Simulation summary

r²SCAN shifted to the HSE06 gap run on Ca₂BiIrO₆ (R-3) finished: refractive index at long wavelengths = 3.40, electronic permittivity = 11.6, refractive index at 589 nm = 2.12, birefringence at long wavelengths = 0.359, birefringence at 589 nm = 0.030, onset of direct absorption at 1 per μm = 1.33 eV
r²SCAN shifted to the HSE06 gap run on RbLaO₂ (P6₃/mmc) finished: refractive index at long wavelengths = 1.86, electronic permittivity = 3.44, refractive index at 589 nm = 1.89, birefringence at long wavelengths = 0.079, birefringence at 589 nm = 0.086, Abbe number = 36
r²SCAN shifted to the HSE06 gap run on BiSc₂NbO₈ (Cmmm) finished: refractive index at long wavelengths = 2.24, electronic permittivity = 5.02, refractive index at 589 nm = 2.37, birefringence at long wavelengths = 0.268, birefringence at 589 nm = 0.358, onset of direct absorption at 1 per μm = 2.51 eV
r²SCAN+rVV10 shifted to the HSE06 gap run on Ba₂NAt (R-3m) finished: refractive index at long wavelengths = 2.37, electronic permittivity = 5.62, refractive index at 589 nm = 2.59, birefringence at long wavelengths = 0.019, birefringence at 589 nm = 0.022, onset of direct absorption at 1 per μm = 2.39 eV
r²SCAN shifted to the HSE06 gap run on ilmenite-type NaBiO₃ finished: refractive index at long wavelengths = 2.01, electronic permittivity = 4.05, refractive index at 589 nm = 2.12, birefringence at long wavelengths = 0.095, birefringence at 589 nm = 0.109, onset of direct absorption at 1 per μm = 2.86 eV
r²SCAN+rVV10 shifted to the HSE06 gap run on PdB₂S₄O₁₆ (P-1) finished: refractive index at long wavelengths = 1.64, electronic permittivity = 2.69, refractive index at 589 nm = 1.65, birefringence at long wavelengths = 0.067, birefringence at 589 nm = 0.077, Abbe number = 57
r²SCAN shifted to the HSE06 gap run on TlGeF5 (C2/c) finished: refractive index at long wavelengths = 1.61, electronic permittivity = 2.58, refractive index at 589 nm = 1.63, birefringence at long wavelengths = 0.028, birefringence at 589 nm = 0.033, Abbe number = 42
r²SCAN shifted to the HSE06 gap run on CuPtF₆ (P-1) finished: refractive index at long wavelengths = 1.80, electronic permittivity = 3.23, refractive index at 589 nm = 1.84, birefringence at long wavelengths = 0.050, birefringence at 589 nm = 0.059, Abbe number = 22